Calculated properties

Compound	System	Theory	Remark	Result
rutile GeO₂ (P42/mnm) with Ti at 4.17% of the Ge positions and a dopant density of 1.5 × 10²¹ /cm³	neutral dopants on a regular lattice, r2SCAN cell of the dopant-free crystal, SOC off	r²SCAN	not checked against measurements	doping-induced energy shift of the bottom level of the split CB edge manifold 0.180 eV; spectral weight carried by the lowest level arising from the conduction-band-edge splitting 72 %; dopant-induced shift of the second-lowest CBM sublevel 0.239 eV; unfolding weight of the second CBM sublevel in order of increasing energy 22 %
clean Mo(110)	ordered monolayer of the thiol C7H8S (R-SH → RS* + ½ H2, R = benzyl), Γ = 4.09 molecules nm⁻², 2/cell	r²SCAN+rVV10 on rev-vdW-DF2 geometries	this kind of calculation missed its lab check; such changes were mostly too negative	ΔWF upon coating -1.52 eV